DFT results

DFT (r2SCAN) run on monoclinic ordered In3.5Ga1.5Sn (P2/m, no. 10) (remark: elastically unstable) finished: mass density = 6.47 g/cc
DFT (r2SCAN) run on hexagonal YCo4B (P6/mmm, no. 191) finished: mass density = 7.54 g/cc
DFT (r2SCAN) run on hexagonal Zn3In4 (P6/mmm, no. 191) finished: mass density = 7.23 g/cc
DFT (r2SCAN) run on monoclinic LiAgGaF5 (C2/c, no. 15) finished: mass density = 4.61 g/cc
r²SCAN+rVV10 run on monoclinic La4RuTe3 (P2/c, no. 13) finished: mass density = 6.56 g/cc
DFT (r2SCAN) run on Bi(TeO3)F (P21/m) finished: mass density = 5.98 g/cc
DFT (r2SCAN) run on tetragonal La6CoRuSn2 (I4/mmm, no. 139) finished: mass density = 6.67 g/cc
DFT (r2SCAN) run on Li2RhF6 (P42/mnm) finished: mass density = 3.99 g/cc
DFT (r2SCAN) run on YSc2Rh (Cmcm) (remark: elastically unstable) finished: mass density = 5.04 g/cc
DFT (r2SCAN) run on Pt4GeSi3 (Pm) finished: mass density = 12.6 g/cc
DFT (r2SCAN) run on tetragonal Sr2Ni4SnSb3 (P-4m2, no. 115) finished: mass density = 7.23 g/cc
r²SCAN+U+rVV10 run on orthorhombic TiI2Cl (Amm2, no. 38) (remark: elastically unstable) finished: mass density = 4.11 g/cc